| formula | symmetry | method | average volume per atom [Å3/atom] |
|---|---|---|---|
| ZrAgAu4 | F-43m | vdW-DF-C09 | 19 |